magnesium cadmium zinc oxide MgCd2Zn3O6 (C2, #5), (100) slab, 15.2 Å thick film by DFT-PBE => E_vac − E_CBM 4.86 eV